{"compound": "Mn2Fe3Al4", "space_group": "P-3m1", "system": "(11-20) surface", "method": "r²SCAN", "E_surf [J m⁻²]": 1.8}